Calculated properties

* KCa₇GaSn₆Te₇O₄₂ (P3): HSE06 calculated band gap 4.63 eV